transition-state theory on r²SCAN+rVV10 run on clean Si(111)-2×2 with adatoms, reaction BCl3(g) → BCl2* + Cl* (dissociative adsorption; BCl2 goes to the Si rest atom and Cl to the Si adatom) at an adatom and the nearest rest atom (bare Si and bare Si), 1.54 nm² cell (remark: this method missed its lab check on barriers) finished: log10 k for the surface reaction of the adsorbed reactant (k in s⁻¹, 400 °C) = 11.0, log10 k for the surface reaction of the adsorbed reactant (k in s⁻¹, 600 °C) = 11.3, log10 k for the surface reaction of the adsorbed reactant (k in s⁻¹, 800 °C) = 11.6, log10 k for the surface reaction of the adsorbed reactant (k in s⁻¹, 1000 °C) = 11.7